{"compound": "Au₂CuIn", "space_group": "Fm-3m", "method": "DFT-r2SCAN", "E_form [eV/atom]": -0.10}
{"compound": "K₂GeBr₆", "space_group": "I4/m", "method": "DFT (LDA)", "E_form [eV/atom]": -1.39}
{"compound": "diindium pentatelluride(II)", "method": "DFT (LDA)", "remark": "doubtful: it includes the strain energy of another functional's geometry", "E_form [eV/atom]": -0.16, "expt.": "In2Te5 (phase not stated): formation enthalpy -175.3 kJ/mol (298.15 K)"}
{"compound": "RhNiPd4", "space_group": "Amm2", "method": "PET-OMat-S (machine-learned potential)", "E_form [eV/atom]": 0.08}
{"compound": "AgHg₂GaSe₃S", "space_group": "Cm", "method": "PET-OMat-S (machine-learned potential)", "E_form [eV/atom]": -0.32}
{"compound": "ScAlTa₂O₈", "space_group": "I-4", "method": "DFT-HSE06", "remark": "doubtful: it includes the strain energy of another functional's geometry", "E_form [eV/atom]": -3.13}
{"compound": "TaMo₂N₃", "space_group": "R32", "method": "TM", "E_form [eV/atom]": -0.69}
{"compound": "Fr₄CdP₂", "space_group": "R-3m", "method": "DFT-PBEsol", "E_form [eV/atom]": -0.27}
{"compound": "Zr₃Ta₅N₆", "space_group": "C2/m", "method": "r2SCAN+SOC", "E_form [eV/atom]": -1.20}
{"compound": "Au₃Al₅", "space_group": "Pmmm", "method": "MACE-MPA-0 (machine-learned potential)", "E_form [eV/atom]": -0.20}
{"compound": "Ni2In-type calcium hydride", "space_group": "P6₃/mmc", "system": "starting from the P63/mmc structure", "method": "r2SCAN+D3(BJ)", "E_form [eV/atom]": -0.65, "expt.": "CaH2 (Pnma): formation enthalpy -186.2 kJ/mol (298 K)"}
{"compound": "CaCePd₂As₂", "space_group": "Pmma", "method": "OFR2", "remark": "doubtful: it includes the strain energy of another functional's geometry", "E_form [eV/atom]": -1.11}
{"compound": "TaNb₂WSe₈", "space_group": "Pmm2", "method": "OFR2", "remark": "doubtful: it includes the strain energy of another functional's geometry", "E_form [eV/atom]": -0.83}
{"compound": "TiGeSi2O8", "space_group": "P3", "method": "DFT-r2SCAN", "E_form [eV/atom]": -2.74}
{"compound": "NbTi₂Si₃C₆", "space_group": "P3m1", "method": "PET-OMat-S (machine-learned potential)", "E_form [eV/atom]": -0.01}
{"compound": "MoAu₈", "space_group": "I4/mmm", "method": "rMS-RPBEl", "remark": "doubtful: it includes the strain energy of another functional's geometry", "E_form [eV/atom]": 0.17}
{"compound": "Hf₄Mo", "space_group": "Fmmm", "method": "PET-OMAD-S (machine-learned potential)", "E_form [eV/atom]": 0.10}
{"compound": "Ti₈AgPdZn₂", "space_group": "I4/mmm", "method": "TM", "remark": "doubtful: it includes the strain energy of another functional's geometry", "E_form [eV/atom]": -0.20}
{"compound": "Ca2LuPt7P3", "space_group": "I-4m2", "method": "optB86b-vdW", "remark": "doubtful: it includes the strain energy of another functional's geometry", "E_form [eV/atom]": -1.06}
{"compound": "LiCdInTe₂Se", "space_group": "P1", "system": "P1 ordering, 50% unlike pairs", "method": "vdW-DF-cx", "remark": "doubtful: it includes the strain energy of another functional's geometry", "E_form [eV/atom]": -0.56}
{"compound": "PdNi₁₂Ag₃", "space_group": "P4/mmm", "method": "PET-OMat-S (machine-learned potential)", "E_form [eV/atom]": 0.18}
{"compound": "SnHgSe₂", "space_group": "P4/mmm", "method": "DFT-r2SCAN", "E_form [eV/atom]": -0.28}
{"compound": "LiZrPdGa", "space_group": "P-43m", "method": "AM05", "remark": "doubtful: it includes the strain energy of another functional's geometry", "E_form [eV/atom]": -0.51}
{"compound": "ordered Ge₀.₅SiSn₀.₅C", "space_group": "I-4m2", "method": "PET-OMat-S (machine-learned potential)", "E_form [eV/atom]": 0.43}
{"compound": "OsTlBr₆", "space_group": "R-3m", "method": "DFT-PBEsol", "E_form [eV/atom]": -0.44}
{"compound": "CsSrBi", "space_group": "P4/nmm", "method": "DFT-r2SCAN", "E_form [eV/atom]": -0.91}
{"compound": "NbHf₂Se₂Te₄", "space_group": "P3m1", "method": "DFT-r2SCAN", "remark": "doubtful: it includes the strain energy of another functional's geometry", "E_form [eV/atom]": -0.80}
{"compound": "Cd₅BeS₃Se₃", "space_group": "P3m1", "method": "r2SCAN+D3(BJ)", "E_form [eV/atom]": -0.72}
{"compound": "NiCuPTe2", "space_group": "Cmc21", "method": "DFT-r2SCAN", "E_form [eV/atom]": -0.08}
{"compound": "Cs₂SiH₆", "space_group": "Fm-3m", "method": "r2SCAN+D3(BJ)", "E_form [eV/atom]": -0.31}
{"compound": "Ta₂RuGe₂", "space_group": "P4/mbm", "method": "PET-OMat-S (machine-learned potential)", "E_form [eV/atom]": -0.22}
{"compound": "HfSnZnN", "space_group": "Cmcm", "method": "MS-B86bl", "remark": "doubtful: it includes the strain energy of another functional's geometry", "E_form [eV/atom]": -0.23}